Computed values

1. ZnNi5 (Cmmm), +3% uniaxial strain along [100]: optB86b-vdW calculated band gap 0.00 eV
2. monoclinic CoPtNi<sub>2</sub>Si<sub>4</sub> (Pm): GFN1-xTB (tight binding) (remark: doubtful: it relaxed to a cell whose proportions differ from the given one's by over 8%) lowest Γ-point phonon frequency excluding acoustic modes (imaginary reported as negative) 82.31 cm^-1
3. tetragonal Cs<sub>2</sub>GaInI<sub>6</sub> (P4/mmm): MACE-MPA-0 (machine-learned potential) volume 44.8 A^3/atom
4. scheelite-type barium tungstate: AM05 calculated band gap 4.78 eV
5. trigonal GaSF (P3m1), at 1 GPa: DD-r2SCANH calculated minimum direct band gap 5.720 eV
6. bcc Ar (Im-3m): HSE06+D3 cell length a 4.456 Å, crystal density 1.499 g cm⁻³, average nearest-neighbour interatomic distance 3.859 Å [measured: Ar (fcc, Fm-3m): density 1.771 g/cm³ (0 K)]
7. tetragonal YLuAg<sub>4</sub>O<sub>8</sub> (I-4): SevenNet-l3i5 (machine-learned potential) bulk modulus B<sub>0</sub> 138 GPa
8. rhombohedral Co<sub>3</sub>Cu<sub>2</sub> (R-3m): EAM (force field) bulk modulus B<sub>0</sub> 147 GPa
9. Re3Si (Fm-3m): optB86b-vdW density of electronic states g(E) within roughly 0.2 eV on either side of the Fermi level 0.832 states/eV per atom, avg. Fermi velocity v<sub>F</sub> 3.774 10⁵ m/s, G<sub>Hill</sub> 42.90 GPa, aggregate Young's modulus Y (VRH) 123.2 GPa, elastic stiffness c11 380.1 GPa, elastic stiffness c12 292.9 GPa
10. hexagonal VSe (vanadium monoselenide) (P6<sub>3</sub>/mmc), +1.2% biaxial strain in the (10-10) plane: HISS (remark: not the ground state) net magnetic moment μ 1.50 μ_B/atom
11. monoclinic PbCdF<sub>4</sub> (C2/m), on the lattice of PbCuF4: LAK calculated band gap 3.39 eV
12. Ti3Mo5 (Cmmm): OFR2 density of electronic states g(E) within roughly 0.2 eV on either side of the Fermi level 1.366 states/eV per atom
13. monoclinic LiAgBi<sub>2</sub>Se<sub>4</sub> (P2/m): PET-OMat-S (machine-learned potential) volume 25.0 A^3/atom
14. orthorhombic Nb<sub>3</sub>Ir<sub>4</sub>Ge<sub>4</sub> (Immm): AM05 (remark: doubtful: it includes the strain energy of another functional's geometry) E<sub>form</sub> -0.35 eV atom⁻¹
15. BaCa2Sc4O9 (R-3m): WC m<sub>e</sub>* 0.61 m0
16. HfTi2SnS8 (P3m1), at 2 GPa: rVV10 (remark: doubtful: the gap is so narrow that the bands may be inverted) directionally averaged hole effective mass (harmonic mean) 0.725 m0